Calculations on AlGaIn2P4 (P1) (P1 atomic arrangement with 58% mixed pairs) with SevenNet-l3i5+D3(BJ) (machine-learned potential) yield a total energy with respect to the Cm configuration with 46% unlike-atom pairs of -12.28 meV atom⁻¹.